Formula & Space group & Method & K_0 [GPa] \\
\hline
AgScF₄ & P2₁/c, no. 14 & PET-MAD-S 1.6 (machine-learned potential) & 34 \\